First-principles data

Q: What does HSE06 give for MgBe2SeS2 (Cc) (+2.4% uniaxial deformation along [001])?
A: The longest distance from Mg to its first shell of neighbours is 2.531 Å and the mean transverse strain is -0.579 %.

Q: What does r2SCAN give for MgGeP2O8 (C2/m) (-2% uniaxial deformation along [001])?
A: The longest distance from Mg to its first shell of neighbours is 2.180 Å and the mean transverse strain is 0.221 %.

Task: estimate the r2SCAN result for SrMg2Ti2O7 (Imm2) (-3% uniaxial deformation along [100]).
Answer: longest distance from Mg to its first shell of neighbours 2.315 Å and mean transverse strain 1.361 %

Task: estimate the r2SCAN result for MgCu2SiSe4 (Pmn2_1) (+2.4% uniaxial deformation along [010]).
Answer: longest distance from Mg to its first shell of neighbours 2.606 Å and mean transverse strain -0.731 %

Q: What does r2SCAN give for Mg3Te2S (Cc) ((001)-plane biaxial strain: +1.5%)?
A: The longest distance from Mg to its first shell of neighbours is 2.832 Å and the strain normal to the (001) plane is -1.136 %.

Task: estimate the PBEsol result for Mg2AgZn2Hg (C2/m) ((001)-plane biaxial strain: +1.5%).
Answer: longest distance from Mg to its first shell of neighbours 3.328 Å and strain normal to the (001) plane -0.974 %

Q: What does r2SCAN give for Mg2ZnO3 (Immm) (+0.8% uniaxial deformation along [001])?
A: The longest distance from Mg to its first shell of neighbours is 2.115 Å and the mean transverse strain is -0.175 %.

Task: estimate the r2SCAN result for ordered Mg0.75Zn0.25O (Pmm2) (pressure: 4 GPa).
Answer: longest distance from Mg to its first shell of neighbours 2.092 Å and change in volume -2.557 %